First-principles data

We ran PBEsol on a neutral aluminum vacancy (VAl) in AgAl (space group P-6m2, no. 187) (supercell size: 36 atoms) and found that its density of electronic states g(E) within roughly 0.4 eV on either side of the Fermi level is 0.233 states/eV per atom.